compound & space group & theory & result \\
\hline
Ra2YWO6 & R-3m & r²SCAN+U & theoretical band gap 1.10 eV \\
RhBi2 & Pnnm & r²SCAN+rVV10 & CIELAB lightness L* 79; redness (a*) -1; CIE 1976 b* coordinate -4; chroma (C*$_{ab}$) 4 \\
hexagonal Al$_2$Ir$_3$La & P6/mmm, No. 191 & DFT-r2SCAN & formation energy -0.92 eV atom⁻¹ \\
tetragonal Sn$_2$PdIrSc$_2$Li$_2$ & P$\bar{4}$m2, No. 115 & DFT-r2SCAN & width of the energy range where the principal components of Re ε differ in sign 0.00 eV; mean imaginary dielectric constant ε₂ due to interband transitions at wavelengths of 800 to 2500 nm 3.0 \\
tetragonal MoHf$_2$Mg & P4/mmm, No. 123 & DFT-r2SCAN & bare plasma frequency ω$_{pl}$ 3.75 eV; r.m.s. Fermi speed 3.91 ×10⁵ m/s; ρ$_0$ × λ 14.3 ×10⁻¹⁶ Ω m²; plasma frequency along the direction where it is lowest 3.27 eV; max. plasma freq. 3.96 eV; ρ$_{0λ}$ along the best axis 12.5 ×10⁻¹⁶ Ω m² \\
gamma′-Co$_3$Ti & - & DFT-r2SCAN & mean local plus induced spin moment per Co atom 0.94 Bohr magnetons \\
Ra3P4 & Fdd2 & r²SCAN+rVV10 & theoretical SOC-corrected minimum direct gap 0.65 eV \\
monoclinic SiBr$_2$F$_{10}$ & P2$_1$/c, No. 14 & DFT-HSE06 & theoretical band gap 5.03 eV \\
tetragonal Cu$_2$Pd$_9$Mo & P4/mmm, No. 123 & DFT-r2SCAN & nearest-neighbour bond length d(Pd–Cu) 2.69 Å; nearest-neighbour bond length d(Mo–Pd) 2.72 Å; shortest Pd–Pd distance 2.72 Å \\
monoclinic SnTiNiS$_3$ & P2$_1$/m, No. 11 & DFT-r2SCAN & elastic constant C$_{44}$ 33.1 GPa; elastic constant C$_{55}$ 22.3 GPa; elastic constant C$_{66}$ 21.5 GPa; elastic constant C$_{15}$ 5.3 GPa; elastic constant C$_{25}$ 2.1 GPa; elastic constant C$_{35}$ 30.1 GPa \\
monoclinic C$_{12}$H$_{18}$N$_2$O$_4$ & P2$_1$, No. 4 & r²SCAN+rVV10 & formation energy -0.25 eV atom⁻¹ \\
triclinic C$_{11}$H$_9$ClN$_2$O$_4$ & P$\bar{1}$, No. 2 & r²SCAN+rVV10 & nearest-neighbour bond length d(C–H) 1.08 Å; nearest-neighbour bond length d(O–N) 1.22 Å; nearest-neighbour bond length d(C–N) 1.32 Å; shortest C–C distance 1.36 Å; nearest-neighbour bond length d(C–Cl) 1.73 Å \\
tetragonal PtLaAs & I4$_1$md, No. 109 & DFT-r2SCAN & electric field gradient V$_{zz}$ at La -1.98 ×10²¹ V/m²; (V$_{xx}$ − V$_{yy}$)/V$_{zz}$ at the La site 0.35; magnitude of e²qQ/h at the La site 9.88 MHz; highest La NQR frequency 2.09 MHz; electric field gradient V$_{zz}$ at As -8.47 ×10²¹ V/m²; (V$_{xx}$ − V$_{yy}$)/V$_{zz}$ at the As site 0.31 \\
monoclinic SnCoLi$_2$O$_4$ & P2/m, No. 10 & r²SCAN+U & effective mass of electrons 0.47 m_0 \\
orthorhombic Mn$_2$CoO$_6$ & Cmce, No. 64 & r²SCAN+U+rVV10 & m*$_h$,b 1.5 m_0; m$_h$* (∥ c) 2.5 m_0; hole effective mass along the a axis 5.8 m_0 \\
monoclinic ScCeRb$_2$Se$_4$ & P2/m, No. 10 & r²SCAN+rVV10 & nearest-neighbour bond length d(Sc–Se) 2.76 Å; nearest-neighbour bond length d(Ce–Se) 2.95 Å; nearest-neighbour bond length d(Rb–Se) 3.34 Å \\
triclinic Ta$_6$Mn$_2$Zn$_3$O$_{20}$ & P1, No. 1 & r²SCAN+U & m$_e$* (⊥ ab) 0.60 m_0; effective electron mass at 20° to the [1$\bar{1}$0] direction 0.93 m_0; effective electron mass at 19° to the [110] direction 2.1 m_0 \\
orthorhombic BeLuKS$_3$ & Cmcm, No. 63 & DFT-r2SCAN & formation energy -1.79 eV atom⁻¹ \\
orthorhombic CuCaCsF$_6$ & Imma, No. 74 & DFT-r2SCAN & a-axis electron effective mass 1.0 m_0 \\
monoclinic La$_6$Sb$_3$As$_2$P & C2/m, No. 12 & r²SCAN+rVV10 & P 3p-band center vs. E$_F$ (occupied states) -1.90 eV \\
monoclinic Ag$_5$Pt$_3$ & C2/m, No. 12 & DFT-r2SCAN & reflectivity (450 nm) 61 %; reflectivity (550 nm) 66 %; reflectivity (633 nm) 67 %; reflectivity (650 nm) 67 % \\
orthorhombic Rh$_5$Ti$_2$Hf & Pbam, No. 55 & DFT-r2SCAN & average Bader volume per Hf atom 11.9 Å^3; average Bader volume per Ti atom 9.4 Å^3; average Bader volume per Rh atom 17.9 Å^3 \\
NpOsSi & Pnma & DFT-r2SCAN & Np 6d contribution to N(E$_F$) in states per eV per Np atom 0.30; Np 5f contribution to N(E$_F$) in states per eV per Np atom 0.97; Os 5d contribution to N(E$_F$) in states per eV per Os atom 0.37; Si 3p contribution to N(E$_F$) in states per eV per Si atom 0.16 \\
orthorhombic In$_2$Ag$_3$MgY$_3$ & Amm2, No. 38 & DFT-r2SCAN & electric field gradient V$_{zz}$ at Mg 0.21 ×10²¹ V/m²; (V$_{xx}$ − V$_{yy}$)/V$_{zz}$ at the Mg site 0.54; magnitude of e²qQ/h at the Mg site 0.994 MHz; highest Mg NQR frequency 0.284 MHz; electric field gradient V$_{zz}$ at In -7.22 ×10²¹ V/m²; (V$_{xx}$ − V$_{yy}$)/V$_{zz}$ at the In site 0.13 \\
MgZn2-type Os$_2$Dy & - & DFT-r2SCAN & elastic constant C$_{11}$ 297 GPa; elastic constant C$_{12}$ 213 GPa; elastic constant C$_{13}$ 191 GPa; elastic constant C$_{33}$ 277 GPa; elastic constant C$_{44}$ 55.6 GPa \\
rhombohedral Nb$_2$CuLiO$_6$ & R3, No. 146 & r²SCAN+SOC & SOC-induced valence-band spin splitting 23 meV; valence-band linear Rashba/Dresselhaus spin-splitting coefficient 0.12 eV Å; conduction-electron spin splitting 40 meV \\
BaCuF5 & C2/m & DFT-r2SCAN & electron effective mass along the b axis 1.0 m_0; electron effective mass at 23° from c* 14 m_0 \\
orthorhombic Ga$_3$CuHf$_4$ & Pmm2, No. 25 & DFT-r2SCAN & occupation n_5d per Hf atom 3.0; Hf 5d-band center vs. E$_F$ (occupied states) -1.80 eV; occupation n_3d per Cu atom 9.6; Cu 3d-band center vs. E$_F$ (occupied states) -3.57 eV; occupation n_4s per Ga atom 1.0; Ga 4s-band center vs. E$_F$ (occupied states) -6.92 eV \\
monoclinic Ra$_4$SbBr$_4$ & C2/m, No. 12 & r²SCAN+rVV10 & width of the energy range where the principal components of Re ε differ in sign 0.23 eV; mean imaginary dielectric constant ε₂ due to interband transitions at wavelengths of 800 to 2500 nm 2.0 \\
monoclinic Zn$_2$RuLa & P2$_1$/m, No. 11 & DFT-r2SCAN & CIELAB lightness L* 78; redness (a*) 1; CIE 1976 b* coordinate 3; chroma (C*$_{ab}$) 3 \\
orthorhombic ZnPt$_2$Hf & Pmmn, No. 59 & DFT-r2SCAN & ε″ (interband, 3 eV) 15; ε″ (interband, 5 eV) 10 \\
rhombohedral Co$_9$TaSc$_2$ & R$\bar{3}$m, No. 166 & DFT-r2SCAN & volume 12.9 Å3/atom \\